First-principles data

formula & space group & method & pressure coefficient of the band gap dE_g/dP [meV/GPa] & calculated volumetric deformation potential of the energy gap [eV] & calculated derivative of the smallest direct gap with respect to ln V [eV] & modulus of hydrostatic compression [GPa] \\
\hline
C12H12CdI2N6 & No. 2 & r²SCAN+rVV10 & -237 & 3.17 & 3.17 & 13.4 \\